PBEsol predicts that wurtzite-structure Al0.75Sc0.25N with 16.7% of its cation sites occupied by La (unstressed, one Al28Sc12La8N48 SQS, +P to −P along the lowest unconstrained path located, 48 f.u. switched) (remark: not checked against measurements; the path passes a structure below both polar states) has a transition-state energy for polarization switching, relative to the initial polar state of 25.7 meV per formula unit.

LDA predicts that wurtzite GaN with Mg on 12.5% of the cation sites and compensating vacancies on 4.17% of the N sites (stress-free, one quasi-random Ga42Mg6N46 cell, uniform polarization reversal through the layered hexagonal structure) (remark: not checked against measurements) has a transition-state energy for polarization switching, relative to the initial polar state of 353.4 meV per formula unit and an end-point energy difference of the switching path (final minus initial) at fixed dopant arrangement of 8.7 meV per formula unit.

PBEsol predicts that P6_3mc AlN ((0001) film, -2% biaxial strain, lowest-barrier unconstrained switching path found, 48 f.u.) (remark: not checked against measurements) has a transition-state energy for polarization switching, relative to the initial polar state of 104.1 meV per formula unit.

PBEsol gives polar orthorhombic (Pca21) ZrO2 with Ti on 18.8% of the cation sites (stress-free, one quasi-random Zr26Ti6O64 cell, uniform polarization reversal with the polar and spacer layers swapping roles) (remark: not checked against measurements; another path to the same state is lower) a transition-state energy for polarization switching, relative to the initial polar state of 47.9 meV per formula unit.

PBEsol gives wurtzite-structure AlN with 33.3% of its cation sites occupied by Yb (stress-free, single Al32Yb16N48 special quasirandom structure, collective polarization reversal through the hexagonal-BN-like intermediate) (remark: not checked against measurements) a transition-state energy for polarization switching, relative to the initial polar state of 142.9 meV per formula unit, an end-point energy difference of the switching path (final minus initial) at fixed dopant arrangement of 1.7 meV per formula unit and a ½ΔP on switching, c-axis component of 106.6 μC/cm2.

LDA predicts that wurtzite-type GaN with strontium substituted on 25% and tin on 25% of the cation sites (unstressed, one Ga24Sr12Sn12N48 SQS, +P to −P along the lowest unconstrained path located, 48 f.u. switched) (remark: not checked against measurements; a structure has almost no gap, so the k-mesh may be too coarse) has a transition-state energy for polarization switching, relative to the initial polar state of 47.0 meV per formula unit.

r²SCAN predicts that polar orthorhombic ZrO2 (space group 29) with cation-site Ca at 3.12% and compensating O vacancies on 1.56% of the O sublattice ((001) film, -1% biaxial strain, one Zr31CaO63 SQS, lowest-barrier unconstrained switching path found, 32 f.u.) (remark: not checked against measurements) has a transition-state energy for polarization switching, relative to the initial polar state of 27.8 meV per formula unit.

r2SCAN+rVV10 predicts that wurtzite-structure GaN with 16.7% of its cation sites occupied by Er (stress-free, single Ga40Er8N48 special quasirandom structure, collective polarization reversal through the hexagonal-BN-like intermediate) (remark: not checked against measurements) has a transition-state energy for polarization switching, relative to the initial polar state of 358.7 meV per formula unit, an end-point energy difference of the switching path (final minus initial) at fixed dopant arrangement of 2.5 meV per formula unit and a ½ΔP on switching, c-axis component of 121.6 μC/cm2.

HSE06 on r2SCAN+rVV10 geometries predicts that Zr-doped polar orthorhombic (Pca2_1) HfO2 with Zr on 50% of cation sites, the dopants filling adjacent cation planes normal to the polar phase's c axis in turn (Hf16Zr16O64 simulation cell under stress-free conditions, homogeneous 180° switching with the roles of the ferroelectric and spacer layers reversed) (remark: not checked against measurements; may be too low, as this method's own top may lie elsewhere; another path to the same state is lower) has a transition-state energy for polarization switching, relative to the initial polar state of 47.5 meV per formula unit.

r²SCAN gives Te-substituted Pca2₁ HfO2, 12.5% of cation sites (unstressed, one Hf28Te4O64 SQS, +P to −P along the lowest unconstrained path located, 32 f.u. switched) (remark: not checked against measurements) a transition-state energy for polarization switching, relative to the initial polar state of 60.8 meV per formula unit.

r²SCAN gives polar orthorhombic (Pca21) HfO2 with Y on 6.25% of the cation sites and compensating vacancies on 1.56% of the O sites (stress-free, one quasi-random Hf30Y2O63 cell, uniform polarization reversal with oxygen crossing the cation planes, through Pbcm) (remark: not checked against measurements) a transition-state energy for polarization switching, relative to the initial polar state of 176.0 meV per formula unit, an end-point energy difference of the switching path (final minus initial) at fixed dopant arrangement of 3.3 meV per formula unit and a ½ΔP on switching, c-axis component of 68.5 μC/cm2.

LDA gives Te-substituted Pca2₁ Hf0.5Zr0.5O2, 12.5% of cation sites (stress-free, one Hf14Zr14Te4O64 SQS, homogeneous ferroelectric reversal along the tetragonal-mediated path) (remark: not checked against measurements; the tetragonal structure is distorted) a transition-state energy for polarization switching, relative to the initial polar state of 74.9 meV per formula unit, an end-point energy difference of the switching path (final minus initial) at fixed dopant arrangement of 1.5 meV per formula unit and a ½ΔP on switching, c-axis component of 47.3 μC/cm2.

HSE06 on r2SCAN+rVV10 geometries gives polar orthorhombic HfO2 (space group 29) with cation-site Dy at 6.25% and compensating O vacancies on 1.56% of the O sublattice (unstressed, one Hf30Dy2O63 SQS, +P to −P along the lowest unconstrained path located, 32 f.u. switched) (remark: not checked against measurements) a transition-state energy for polarization switching, relative to the initial polar state of 61.0 meV per formula unit.

LDA gives wurtzite GaN in which Be replaces 2.08% of the cations and O replaces 2.08% of the anions (stress-free, single Ga47BeN47O special quasirandom structure, collective polarization reversal through the hexagonal-BN-like intermediate) (remark: not checked against measurements) a transition-state energy for polarization switching, relative to the initial polar state of 473.6 meV per formula unit, an end-point energy difference of the switching path (final minus initial) at fixed dopant arrangement of 0.0 meV per formula unit and a ½ΔP on switching, c-axis component of 136.2 μC/cm2.

LDA predicts that polar orthorhombic HfO2 (space group 29) with cation-site Sr at 3.12% and compensating O vacancies on 1.56% of the O sublattice (film orientation (111), biaxial strain -1%, one Hf31SrO63 SQS, switching path: uniform, polar ↔ spacer layer swap) (remark: not checked against measurements) has a transition-state energy for polarization switching, relative to the initial polar state of 73.3 meV per formula unit, an end-point energy difference of the switching path (final minus initial) at fixed dopant arrangement of 30.0 meV per formula unit and a ½ΔP on switching, c-axis component of 54.1 μC/cm2.

r²SCAN gives polar orthorhombic ZrO2 (space group 29) with cation-site Lu at 12.5% and compensating O vacancies on 3.12% of the O sublattice (unstressed, one Zr28Lu4O62 SQS, +P to −P along the lowest unconstrained path located, 32 f.u. switched) (remark: not checked against measurements) a transition-state energy for polarization switching, relative to the initial polar state of 6.5 meV per formula unit.